Compound	System	Method	Remark	θ_tilt of the chains (vs surface normal) [degrees]
unmodified tungsten (110)	ordered monolayer of the phosphonic acid C12H27O3P (R-PO(OH)2 → RPO3H* + ½ H2, R = dodecyl), molecular coverage 3.54 nm⁻², 1 per periodic cell	rev-vdW-DF2	this kind of calculation missed its lab check; such tilts were far too large	50
unmodified copper (111)	ordered monolayer of the phosphonic acid C12H24F3O3P (R-PO(OH)2 → RPO3H* + ½ H2, R = 12,12,12-trifluorododecyl), molecular coverage 3.64 nm⁻², 1 per periodic cell	rev-vdW-DF2	this kind of calculation missed its lab check; such tilts were far too large	52
unmodified molybdenum (110)	ordered monolayer of the phosphonic acid C12H27O3P (R-PO(OH)2 → RPO3H* + ½ H2, R = dodecyl), molecular coverage 4.77 nm⁻², 1 per periodic cell	rev-vdW-DF2	this kind of calculation missed its lab check; such tilts were far too large	33
bare α-Al2O3(0001)	ordered monolayer of the sulfonic acid C6H6O3S (R-SO3H → RSO3* + H*, R = phenyl, H* on a surface anion), 2.56 molecules per nm², 1 per cell	rev-vdW-DF2	this kind of calculation missed its lab check; such tilts were far too large	85
unmodified cobalt (0001)	ordered monolayer of the alkyne C10H18 (R-C≡CH → RCC* + ½ H2, R = octyl), molecular coverage 3.81 nm⁻², 1 per periodic cell	rev-vdW-DF2	this kind of calculation missed its lab check; such tilts were far too large	49
clean Cu2O(111) surface	ordered monolayer of the carboxylic acid C7H5F9O2 (R-COOH → RCOO* + H*, R = 1H,1H,2H,2H-perfluorohexyl, H* on a surface anion), molecular coverage 3.23 nm⁻², 1 per periodic cell	rev-vdW-DF2	this kind of calculation missed its lab check; such tilts were far too large; a non-stoichiometric surface may be more stable; protons moved, so the layer isn't quite the equation's product; includes a rearrangement of the surface	43
(001) face of bare monoclinic WO3	ordered monolayer of the alcohol C18H38O (R-OH → RO* + H*, R = octadecyl, H* on a surface anion), molecular coverage 1.84 nm⁻², 1 per periodic cell	rev-vdW-DF2	this kind of calculation missed its lab check; such tilts were far too large; protons moved, so the layer isn't quite the equation's product	71
bare monoclinic HfO2(-111)	ordered monolayer of the carboxylic acid C13H26O2 (R-COOH → RCOO* + H*, R = dodecyl, H* on a surface anion), 2.29 molecules per nm², 1 per cell	rev-vdW-DF2	this kind of calculation missed its lab check; such tilts were far too large	67